1. an isolated pair of neutral I and Ir atoms, lowest electronic state found, head-on collision, by centre-of-mass energy: scalar-relativistic r2SCAN (remark: not checked against measurements; lacks spin-orbit coupling, which matters here) distance of closest approach (at 1 eV) 1.941 Å, distance of closest approach (at 3 eV) 1.870 Å, distance of closest approach (at 10 eV) 1.720 Å, distance of closest approach (at 30 eV) 1.523 Å, distance of closest approach (at 100 eV) 1.268 Å
2. Ge(100)-(2×1):H with one H per dimer Ge, ordered monolayer of the alkene C8H8 (Ge-H* + R-CH=CH2 → Ge-CH2CH2R*, R = phenyl), 2-molecule cell, 3.13 molecules/nm²: r2SCAN+rVV10 on rev-vdW-DF2 geometries (remark: this kind of calculation missed its lab check; such changes were mostly too negative) change in work function on coating (the step in the vacuum level, with no band bending) -0.50 eV
3. hydroxylated monoclinic ZrO2(-111), with 4.5 bridging OH per nm², surface O atom (bonded to Zr, and to Hf of the adsorbate; accepting an H bond from O; 0.4 Å above the adsorbate-free surface's top heavy atom) beside the adsorbed product of the step O-H* + Hf(NMe2)4 → O-Hf(NMe2)3* + HNMe2, coverage 0.75 per nm²: r2SCAN ΔSCF on r2SCAN+rVV10 geometries (remark: its lab check passed, but had no case like this; the product may have lower forms) core-level O 1s binding energy (from the vacuum level of the adsorbate-free surface, calibrated to one measured line) 534.45 eV, core-level O 1s binding-energy shift (relative to the substrate's own line) -0.21 eV, initial-state part of the O 1s shift (relative to the substrate's own line) -0.26 eV, final-state (screening) part of the O 1s shift (relative to the substrate's own line) 0.05 eV
4. tetragonal (P42/nmc) Hf₀.₅Zr₀.₅O₂ doped with 6.25 at.% C (cation basis), fully relaxed, single Hf₁₅Zr₁₅C₂O₆₄ SQS: HSE06 on r2SCAN+rVV10 geometries (remark: the same calculation in r2SCAN+rVV10 missed its lab check; the tetragonal cell is distorted, and is tetragonal only on average) energy relative to the polar Pca21 phase 14.6 meV per formula unit
5. an adlayer of C2H5 on W(110), 1.14 nm² cell: rev-vdW-DF2 work function (0.9 per nm²) 4.41 eV, mean Bader charge per adsorbate (0.9 per nm²) -0.50 e, work function (2.6 per nm²) 3.50 eV, mean Bader charge per adsorbate (2.6 per nm²) -0.55 e, work function (3.5 per nm²) 3.27 eV, mean Bader charge per adsorbate (3.5 per nm²) -0.58 e
6. an adlayer of atomic Cl on Al/Ir-terminated IrAl(110), 1.02 nm² cell: RPBE//rev-vdW-DF2 (remark: not checked against measurements; the surface itself rearranges) mean formation energy per adsorbate (9.8 per nm², against Cl2(g)) -1.19 eV
7. otherwise H-covered Si(001)-2×1, with its top two layers of Ge, reaction Cl* + H* → HCl(g) (recombinative desorption; both atoms leave one Ge atom) with both atoms from the first of two neighbouring top atoms that aren't dimerised (GeH-Cl and GeH-H), surface supercell of 2.36 nm²: transition-state theory on r2SCAN+rVV10 (remark: this method missed its lab check on barriers) log10 of the rate constant of crossing the barrier in s⁻¹ (400 °C) 0.5, log10 of the rate constant of crossing the barrier in s⁻¹ (600 °C) 3.6, log10 of the rate constant of crossing the barrier in s⁻¹ (800 °C) 5.5, log10 of the rate constant of crossing the barrier in s⁻¹ (1000 °C) 6.8
8. hexagonal MoP [P6̄m2], unsupported Ø 0.92 nm nanowire with [101̄0] axial orientation, made, 26 atoms per unit cell, composition Mo₁₃P₁₃: r2SCAN (remark: this method missed its lab check on elements' work functions; magnetic here, unlike the bulk, perhaps spuriously) work function 4.36 eV